Computed values

- BiNbO4 (Cmc21): r2SCAN meta-GGA (remark: has imaginary modes) most imaginary phonon frequency -117 cm-1, highest phonon frequency 939 cm-1, highest longitudinal phonon frequency at gamma 939 cm-1
- lead platinum bromide PbPtBr6 (C2/c): r²SCAN+rVV10 (remark: has imaginary modes) most imaginary phonon frequency -19 cm-1, highest phonon frequency 240 cm-1, highest longitudinal phonon frequency at gamma 240 cm-1
- ferric orthophosphate (FePO4) (P6422): r²SCAN+U (remark: has imaginary modes) most imaginary phonon frequency -76 cm-1, highest phonon frequency 1217 cm-1
- Ba3SrPt2O9 (P-3m1): r2SCAN meta-GGA (remark: has imaginary modes) most imaginary phonon frequency -86 cm-1
- Cu3Ti2Ta2O12 (C2/m): r2SCAN meta-GGA (remark: has imaginary modes) most imaginary phonon frequency -173 cm-1, highest phonon frequency 850 cm-1
- AgPtF6 (C2/c): r2SCAN meta-GGA (remark: has imaginary modes) most imaginary phonon frequency -28 cm-1
- cuprous phosphate (Cu3PO4) (P-43m): r2SCAN meta-GGA (remark: has imaginary modes) most imaginary phonon frequency -168 cm-1
- zirconium(IV) molybdate (ZrMo2O8) (P-3m1): r²SCAN+rVV10 (remark: has imaginary modes) most imaginary phonon frequency -15 cm-1, highest phonon frequency 1021 cm-1
- K2Na4Fe2O5 (P42/mnm): r²SCAN+U (remark: has imaginary modes) most imaginary phonon frequency -36 cm-1, highest phonon frequency 741 cm-1, highest longitudinal phonon frequency at gamma 738 cm-1
- magnesium vanadium oxide Mg2V3O8 (P63mc): r²SCAN+U (remark: has imaginary modes) most imaginary phonon frequency -536 cm-1, highest phonon frequency 752 cm-1
- anti-Ruddlesden-Popper Sr4Sb2O (I4/mmm): r²SCAN+rVV10 (remark: has imaginary modes) most imaginary phonon frequency -34 cm-1, highest phonon frequency 405 cm-1, highest longitudinal phonon frequency at gamma 348 cm-1
- AgPbOBr (P4/nmm): r²SCAN+rVV10 (remark: has imaginary modes) most imaginary phonon frequency -35 cm-1, highest phonon frequency 507 cm-1, highest longitudinal phonon frequency at gamma 506 cm-1
- scandium indium tungsten oxide ScInW2O8 (P-3m1): r²SCAN+U (remark: has imaginary modes) most imaginary phonon frequency -53 cm-1, highest phonon frequency 1012 cm-1
- BaNdZn3GaO7 (P63mc): r2SCAN meta-GGA (remark: has imaginary modes) most imaginary phonon frequency -95 cm-1, highest phonon frequency 694 cm-1
- bcc hafnium metal: r2SCAN meta-GGA (remark: has imaginary modes) most imaginary phonon frequency -103 cm-1, highest phonon frequency 132 cm-1
- Pb2MnTeO6 (Fm-3m): r²SCAN+U (remark: has imaginary modes) most imaginary phonon frequency -144 cm-1, highest phonon frequency 714 cm-1
- barium indium niobate (Ba2InNbO6) (P4/mmm): r2SCAN meta-GGA (remark: has imaginary modes) most imaginary phonon frequency -233 cm-1, highest phonon frequency 792 cm-1, highest longitudinal phonon frequency at gamma 751 cm-1
- YZn3As3 (P63/mmc): r2SCAN meta-GGA (remark: has imaginary modes) most imaginary phonon frequency -24 cm-1, highest phonon frequency 282 cm-1, highest longitudinal phonon frequency at gamma 281 cm-1
- BaCa2ZnF8 (P-1): r2SCAN meta-GGA (remark: has imaginary modes) most imaginary phonon frequency -94 cm-1, highest phonon frequency 535 cm-1, highest longitudinal phonon frequency at gamma 535 cm-1
- cesium tantalum chloride Cs2TaCl6 (Fm-3m): r²SCAN+rVV10 (remark: has imaginary modes) most imaginary phonon frequency -258 cm-1, highest phonon frequency 341 cm-1
- SrTiSiO5 (C2/c): r2SCAN meta-GGA (remark: has imaginary modes) most imaginary phonon frequency -13 cm-1, highest phonon frequency 999 cm-1, highest longitudinal phonon frequency at gamma 983 cm-1
- SrZnGe2O6 (C2/c): r2SCAN meta-GGA (remark: has imaginary modes) most imaginary phonon frequency -18 cm-1, highest phonon frequency 887 cm-1, highest longitudinal phonon frequency at gamma 887 cm-1
- CaNi2(PO4)2 (R-3): r²SCAN+U (remark: has imaginary modes) most imaginary phonon frequency -51 cm-1, highest phonon frequency 1207 cm-1, highest longitudinal phonon frequency at gamma 1199 cm-1
- ZrV2O6 (Cm): r²SCAN+U (remark: has imaginary modes) most imaginary phonon frequency -83 cm-1, highest phonon frequency 894 cm-1, highest longitudinal phonon frequency at gamma 881 cm-1
- TlSO3Cl (R-3m): r2SCAN meta-GGA (remark: has imaginary modes) most imaginary phonon frequency -34 cm-1, highest phonon frequency 1299 cm-1, highest longitudinal phonon frequency at gamma 1299 cm-1
- tungsten molybdenum sulfide W2MoS6 (P3m1): r²SCAN+rVV10 (remark: has imaginary modes) most imaginary phonon frequency -11 cm-1, highest phonon frequency 473 cm-1
- strontium tin fluoride SrSnF4 (P4/mmm): r2SCAN meta-GGA (remark: has imaginary modes) most imaginary phonon frequency -133 cm-1, highest phonon frequency 363 cm-1, highest longitudinal phonon frequency at gamma 363 cm-1
- ZnFeSnF6 (C2): r²SCAN+U (remark: has imaginary modes) most imaginary phonon frequency -24 cm-1, highest phonon frequency 489 cm-1, highest longitudinal phonon frequency at gamma 489 cm-1
- BaRh3Ge2 (P6/mmm): r2SCAN meta-GGA (remark: has imaginary modes) most imaginary phonon frequency -68 cm-1, highest phonon frequency 276 cm-1
- Pb5Zr2Ti3O15 (Pmm2): r2SCAN meta-GGA (remark: has imaginary modes) most imaginary phonon frequency -42 cm-1, highest phonon frequency 866 cm-1, highest longitudinal phonon frequency at gamma 818 cm-1
- titanium niobium nitride TiNb3N4 (Pm-3m): r2SCAN meta-GGA (remark: has imaginary modes) most imaginary phonon frequency -199 cm-1, highest phonon frequency 607 cm-1
- BST 50/50 (BaSrTi2O6) (P4/mmm): r2SCAN meta-GGA (remark: has imaginary modes) most imaginary phonon frequency -165 cm-1, highest phonon frequency 800 cm-1, highest longitudinal phonon frequency at gamma 778 cm-1